DFT results

| Formula | Space group | Case | Method | Remark | Result |
|---|---|---|---|---|---|
| InF3 surface with (01-12) orientation | - | reaction In(CH3)2* + F* + CH4(g) → In(CH3)3* + HF(g) at a top In atom (originally bonded to 6 F), lateral cell area of 1.17 nm² | ωB97M-V//r2SCAN+rVV10 | not checked against measurements; a state may be metastable | reaction energy of the ligand's uptake 2.20 eV |
| the gas-phase reaction WOF4(NH2Me) → WOF4 + MeNH2 | - | - | a collision-limit estimate on ωB97M(2)//PBE0-D3(BJ) | not checked against measurements | log10 of an upper bound on the high-pressure rate constant in s⁻¹ (200 °C) 4.7; log10 of an upper bound on the high-pressure rate constant in s⁻¹ (300 °C) 6.9; log10 of an upper bound on the high-pressure rate constant in s⁻¹ (400 °C) 8.5 |
| a shorted capacitor of polar (Pca21) Hf0.5Zr0.5O2 (001) between W(110) electrodes | - | 8 cation planes thick, ordered alloy, bcc W strained to fit the film, abrupt single-domain model, polarization counted from cubic fluorite, with 1/2 O removed and 1/2 N added for each outermost cation at its top interface, polarized away from the top interface, at the interface that the polarization points away from | r2SCAN+rVV10 | not checked against measurements | areal density of contacts from the film's Hf to the electrode's W 15.1 per nm²; shortest length of contacts from the film's Hf to the electrode's W 2.90 Å; mean length of contacts from the film's Hf to the electrode's W 3.57 Å; areal density of contacts from the film's Zr to the electrode's W 12.6 per nm²; shortest length of contacts from the film's Zr to the electrode's W 3.10 Å; mean length of contacts from the film's Zr to the electrode's W 3.36 Å |
| reaction Al(EtCp)I* → Al(EtCp)* + I* on Al/Ir-terminated IrAl(110) | - | - | RPBE//rev-vdW-DF2 | this method puts whole depositions too far uphill | reaction energy (each species adsorbed separately) -0.75 eV |
| anatase-type TiO2 with Ti-site co-doping by 2 Ga and 1 Mo per 8 formula units | - | lowest-energy ordering found, mechanically free, monoclinic Cm, ideal anatase axes chosen so that a ≤ b | PBEsol | the same calculation in PBEsol on the r2SCAN+rVV10 structure missed its lab check | optical permittivity along a 6.22; optical permittivity along b 6.14; optical permittivity along c 5.92 |
| Ti2N | P42/mnm | Au migration by the vacancy mechanism, on Ti's site, paired with a vacancy of Ti, rich limits set by the pure elements or spontaneous vacancies, ignoring other compounds | optB86b-vdW on r2SCAN geometries | the same calculation in r2SCAN missed its lab check; diffusion in real samples may be far faster | activation energy of diffusion with equilibrium vacancies (Ti-rich) 4.74 eV; activation energy of diffusion with equilibrium vacancies (N-rich) 2.57 eV |
| outward diffusion of H at the Al-terminated γ-TiAl(110) surface | - | indices of the four-atom cell, 1.5 H atoms/nm², from its most stable site up to 2.15 Å deep to that on the surface, no tunneling | BEEF-vdW + harmonic transition-state theory on rescaled rev-vdW-DF2 geometries and vibrations | not checked against measurements | log10 of the rate constant in s⁻¹ (200 °C) 7.4; log10 of the rate constant in s⁻¹ (300 °C) 8.4; log10 of the rate constant in s⁻¹ (400 °C) 9.0 |
| the reaction Zn(C2H5)2F* + RuOF3* → RuO(C2H5)F3* + Zn(C2H5)F* on Ru(0001) | - | - | optB88-vdW//rev-vdW-DF2 | the same calculation in rev-vdW-DF2 missed its lab check; further bonds break past the saddle | activation barrier from the separately adsorbed reactants 0.66 eV |
| reaction IrCl(OH)(g) + e⁻ → Ir(OH)⁻(g) + Cl(g) | - | - | PBE0-D3(BJ)//ωB97X-D3(BJ) | not checked against measurements; a ground state's spin is unsure | thermochemical threshold energy at 0 K 2.84 eV |
| O at the Cu(111)/Ti(0001) coincidence interface | - | area per solute 0.66 nm², surface cell ratio 4:3, relative rotation 30°, residual Ti strain -0.6% / -0.6% | r2SCAN | this method missed its lab check; an idealized interface, with no sites tried inside the Ti; the conductor would break within itself first | Rice-Wang change in the work of separation per solute atom (negative if embrittling) (solute on the Cu fracture surface) 2.76 eV; change in the work of separation per area (solute on the Cu fracture surface) 0.67 J/m² |
| the aqueous equilibrium [In(H2O)6]³⁺ + C6H4O2²⁻ ⇌ [In(C6H4O2)(H2O)4]⁺ + 2 H2O | - | ligand, in any protonation state: catecholate | r2SCAN-D4/SMD//B3LYP-D4 with 12 explicit outer waters | the same calculation in ωB97M-V/SMD missed its lab check; the method's mean absolute error on like measurements is 1.9 log units | log10 of the binding constant at 25 °C 18.9 |
| amorphous In-Ga-O with In:Ga = 2:1 | - | In atom (bonded to 4 O; 3.78 Å from the defect) at interstitial H (charge -1; as H on metal; nearest metals Ga at 1.8 Å, In at 1.8 Å, In at 2.9 Å, Ga at 3.0 Å and Ga at 3.3 Å) | HSE06 on r2SCAN geometries | such values missed their lab check, which had only other elements; a learned potential made the glass; usually not the lowest form at this charge | quadrupole coupling C_Q of ¹¹⁵In -349 MHz |
| single Co atom on freestanding 1T-ZrS2 monolayer with one S vacancy in the top S layer | - | relaxed adsorption configuration, approached from below | r2SCAN+rVV10 | the spin state depends on the k-mesh | Hirshfeld moment of Co 0.32 μB; net spin moment 1 μB |
| otherwise clean Si(001)-2×1 | - | reaction In(CH3)2* → InCH3* + CH3* (decomposition of an adsorbed fragment; the group's CH3 moves to a surface Si atom that is three or more bonds from its site, and its In atom bonds to a surface Si atom that is two bonds from its site) at the two atoms of one dimer (Si-In(CH3)2 and Si-CH3), 2.36 nm² cell | rev-vdW-DF2//r2SCAN+rVV10 | not checked against measurements; the surface rearranged as it relaxed | reaction energy (to the product, at the best site found) -1.66 eV |
| amorphous In-Ga oxide (In:Ga = 1:5) | - | In atom (neighbours O at 2.08, 2.09, 2.10, 2.22 and 2.38 Å; nearest metal Ga at 2.92 Å; 2.24 Å from the defect) at an O vacancy (charge +1; the missing O was bonded to 2 In and 2 Ga; nearest metals Ga at 2.1 Å, In at 2.2 Å, In at 2.2 Å, Ga at 2.6 Å and Ga at 3.1 Å) | LAK on r2SCAN geometries | a learned potential made the glass; this form is never the stable one in HSE06 | net s spin on the atom (in its PAW sphere) 0.042 electrons; net p spin on the atom (in its PAW sphere) 0.039 electrons; net d spin on the atom (in its PAW sphere) 0.011 electrons |
| bare W(110) surface | - | C atom (bonded to 3 C and Ru; one of 3 alike) of intact adsorbed (2,4-dimethylpentadienyl)(ethylcyclopentadienyl)ruthenium, adsorption density 0.88 nm⁻² | PBEsol ΔSCF on r2SCAN+rVV10 geometries | its lab check passed, but had no case like this; partly dissociated, with a bond stretched by over 18% | core-level C 1s binding energy (from the Fermi level, calibrated to one measured line) 285.09 eV |
| 2H-phase MoSe2 (P63/mmc) with 12.5% substitution of V for Mo (dopant density 2.0×10²¹ cm⁻³) | - | non-SOC calculation, bulk layered phase, ordered array of charge-neutral dopants, undoped lattice constants from r2SCAN+rVV10 | LAK on r2SCAN+rVV10 geometries | not checked against measurements | band velocity relative to the undoped band's (corrected for the array's band folding, at the Fermi surface) 0.97; spectral weight kept by the unfolded band (at the Fermi surface) 81 %; share of the band on V (at the Fermi surface) 15 %; share of the band on the replaced atom before doping (at the Fermi surface) 9.4 % |
| GeSi3 | P-4m2 | Mo on Ge's site, an ordered alloy | r2SCAN with HSE06 band edges | less sure for a partly filled d or f shell; a charge may not be stable; this method missed its lab check | transition level above valence band (0/-1) 0.90 eV; transition level below conduction band (0/-1) 0.02 eV |
| O vacancy near the interface between monoclinic HfO2(001) and amorphous SiO2, HfO2 on top | - | 2.2 Å into the amorphous SiO2 from interface 1, total charge 0, reaction: among the atoms of Si-Si + a free H atom, a step that breaks Si-Si and Si-O and forms Si-H | LC-ωPBE | one path at one site in one model; not checked against measurements | reaction energy (final less initial state) -1.17 eV |
| Si–O scission in Si(OH)2F-OH by HF(aq) | - | associative attack at 1 molar etchant, with 3 more water molecules included explicitly | DLPNO-CCSD(T)/CBS//B3LYP-D4 plus ωB97M-V/SMD solvation | this method missed its lab check | Gibbs energy of the reactant complex relative to the separated reactants (25 °C) 20.6 kJ/mol; Gibbs energy of the first transition state relative to the separated reactants (Si-F forms and 2 H transfers, 25 °C) 48.9 kJ/mol; Gibbs energy of the first intermediate relative to the separated reactants (adduct, 25 °C) 28.9 kJ/mol; Gibbs energy of the second intermediate relative to the separated reactants (adduct, 25 °C) 13.7 kJ/mol; Gibbs energy of the third transition state relative to the separated reactants (Si-O breaks, 25 °C) 17.0 kJ/mol; Gibbs energy of the product complex relative to the separated reactants (25 °C) -1.7 kJ/mol |
| clean TiN (100) facet | - | reaction Ru(EtCp)(dmpd) → Ru(dmpd)* + EtCp* (Ru(EtCp)(dmpd) = (2,4-dimethylpentadienyl)(ethylcyclopentadienyl)ruthenium), lateral cell area: 1.16 nm² | rev-vdW-DF2//r2SCAN+rVV10 | r2SCAN+rVV10 missed its lab check on barriers; a higher saddle may lie on the way; a lower path may exist; crowded by its periodic images | activation barrier (from the adsorbed state) 1.57 eV; transition-state energy (relative to the separated reactants) 0.62 eV |
| fluorinated β-Ga2O3 (010) surface with an F coverage of 11.6 nm⁻² | - | ligand transfer F* + CCl4 → Cl* + CFCl3, which hands Cl to a top Ga atom (originally bonded to 3 F and 2 O), lateral cell area of 1.37 nm² | r2SCAN+rVV10 | this method missed its lab check on barriers; the saddle may be that of another motion; the surface is metastable, as it has a lower form | activation barrier (from the adsorbed state) 0.44 eV; transition-state energy (relative to the separated reactants) -0.23 eV; reverse barrier (from the adsorbed products) 0.42 eV |
| zinc-blende-type GaN alloyed with Sr and Ti at cation fractions of 12.5% and 12.5%, respectively | - | zero stress, one Ga36Sr6Ti6N48 special quasirandom structure (SQS) | r2SCAN+rVV10 | - | volume per cation site 24.76 Å³ |
| dissociation step *Al(CH3)I → *AlI + *CH3 on the (111) facet of Mo | - | - | harmonic transition-state theory on r2SCAN+rVV10//rev-vdW-DF2 | the same calculation in rev-vdW-DF2 missed its lab check on barriers | log10 of the forward rate constant in s⁻¹ (200 °C) 8.7; log10 of the forward rate constant in s⁻¹ (300 °C) 9.6; log10 of the forward rate constant in s⁻¹ (400 °C) 10.1; log10 of the backward rate constant in s⁻¹ (300 °C, per site at unit coverages) 8.4 |
| a shorted capacitor of wurtzite Zn0.67Mg0.33O (0001) between Ti-ended TiN(111) electrodes | - | 8 cation planes thick, ordered alloy with zigzag chains of the rarer cation, rock-salt TiN strained to fit the film, single domain, at the interface that the polarization points toward | r2SCAN+rVV10 | not checked against measurements; the electrode is strained by up to 6.1%; an interface reacted; the film reconstructed here | areal density of contacts from the film's O to the electrode's Ti 33.0 per nm²; shortest length of contacts from the film's O to the electrode's Ti 2.03 Å; mean length of contacts from the film's O to the electrode's Ti 2.07 Å; areal density of contacts from the film's Mg to the electrode's Ti 11.0 per nm²; shortest length of contacts from the film's Mg to the electrode's Ti 3.00 Å; mean length of contacts from the film's Mg to the electrode's Ti 3.01 Å |
| bare (111) surface of cubic bixbyite In2O3 | - | Mo atom (in ClMoO2; bonded to 2 O and Cl, and to O of the surface) of reacted MoO2Cl2 (split into ClMoO2 (on In and O) and Cl (on In)), adsorption density 0.56 nm⁻² | r2SCAN on r2SCAN+rVV10 geometries | other products may be lower | Bader charge of Mo (ground state) 2.58 e |
| BBr3···CH3OH precursor complex on the gas-phase protolysis pathway to BBr2OCH3 + HBr | - | spin-zero state | ωB97X-D3(BJ) | - | entropy at 298 K and 1 bar relative to the separated reactants -155.1 J/(mol K); total Hirshfeld charge on the first reactant's atoms -0.37 e |
| non-crystalline SiCN hydrogenated to 39 at.% H (cell formula Si36N22C28H54) | - | reaction Si-N + H2 → Si-H + H-N of one molecule with one Si-N bond, at one 1.77 Å bond picked for a low product, with the attacked Si bonded to 1 H, 1 N and 2 C, and the leaving N to 1 H and 2 Si at angles of 114° and 121° to the bond | r2SCAN+rVV10 | not checked against measurements; the glass is a bond-switching model | energy of the molecule beside the bond before it reacts (relative to the free gas and the empty glass) -0.09 eV |
| non-crystalline Si3N4 with 4.3 NH2 and 4.3 NH groups per square nanometre and MoO2Br grafted onto N by reaction of MoO2Br2 with a surface N-H group (HBr released) | - | H2 adsorbed, lateral cell area: 1.16 nm² | transition-state theory on optB88-vdW//r2SCAN+rVV10 | not checked against measurements; one patch of a glass that a learned potential made; the precursor's own reaction is doubtful; the slab has a lower form | Arrhenius activation energy of molecular desorption (250 °C) 0.04 eV; log10 of the rate constant of molecular desorption in s⁻¹ (150 °C) 12.3; log10 of the rate constant of molecular desorption in s⁻¹ (250 °C) 12.4; log10 of the rate constant of molecular desorption in s⁻¹ (350 °C) 12.5; log10 of the rate constant of molecular desorption in s⁻¹ (450 °C) 12.5 |
| OH-terminated amorphous TiO2 (4.1 OH nm⁻²) | - | tetrakis(dimethylamido)hafnium adsorbed, lateral cell area: 1.46 nm² | r2SCAN+rVV10 | one patch of a glass that a learned potential made | change in the cell's dipole moment on adsorption (positive if its positive end points outward) 0.66 e Å; zero-point correction to the adsorption energy 0.24 eV; harmonic entropy of adsorption (250 °C, 1 bar) -320 J/(mol K) |
| the reaction CH3NC* + O* → CH2NC* + OH* on Ni(111) | - | - | r2SCAN+rVV10//rev-vdW-DF2 | the same calculation in rev-vdW-DF2 missed its lab check | activation barrier from the separately adsorbed reactants 1.05 eV |
| C2H4 on Al-terminated Al3Ti(110) | - | - | detailed balance with unit sticking on r2SCAN+rVV10//rev-vdW-DF2 | the same calculation in rev-vdW-DF2 missed its lab check on binding energies | log10 of the desorption rate constant in s⁻¹ (200 °C) 11.6; log10 of the desorption rate constant in s⁻¹ (300 °C) 12.5; log10 of the desorption rate constant in s⁻¹ (400 °C) 13.1 |